Calculated properties

amorphous InGaZnO4, O atom (bonded to 1 In, 1 Ga and 2 Zn; 2.50 Å from the defect) at an O vacancy (charge +2; the missing O was bonded to 1 In, 2 Ga and 1 Zn; nearest metals In at 2.3 Å, Zn at 2.3 Å, Ga at 2.4 Å, Ga at 2.7 Å and Ga at 2.9 Å) by DFT (r2SCAN) (remark: not checked against measurements; a learned potential made the glass; includes a lasting rearrangement of the glass; without the cell's charged background, about 0.2 eV higher per unit of positive charge; with the core hole its sign may differ) → initial-state O 1s binding-energy shift (relative to its element's mean in the defect-free film) 0.49 eV, initial-state O 1s binding-energy shift (relative to the same atom without the defect) 0.48 eV